Calculated properties

Compound  Symmetry  Functional  Result
K3Zn2NiF9  No. 164  r²SCAN+U  VB1–VB2 splitting in the spin channel of the VBM 0.19 eV
C15H12N2OS  No. 2  r²SCAN+rVV10  dE_g/dP -110 meV/GPa; computed volume deformation potential of the band gap aV 1.30 eV; computed V(∂Eg^dir/∂V) 1.25 eV; modulus of hydrostatic compression 11.7 GPa